crystal  symmetry  theory  result
AsIrPd2Te2  No. 62  r²SCAN  theoretical density 10.16 g/cc; energy relative to the most stable decomposition products 142 meV/atom; energy of cohesion 4.08 eV/atom; density of states at the Fermi energy 0.49 per eV per atom
Al13Zn7Zr6  No. 65  r²SCAN  theoretical density 5.19 g/cc; energy relative to the most stable decomposition products 33 meV/atom; energy of cohesion 3.95 eV/atom; density of states at the Fermi energy 0.28 per eV per atom
B2ISc2  No. 194  r²SCAN  theoretical density 5.13 g/cc; energy relative to the most stable decomposition products 246 meV/atom; energy of cohesion 5.05 eV/atom; density of states at the Fermi energy 0.38 per eV per atom
MgPb2Se3  No. 62  r2SCAN+rVV10  theoretical density 6.74 g/cc; energy relative to the most stable decomposition products 95 meV/atom; energy of cohesion 3.53 eV/atom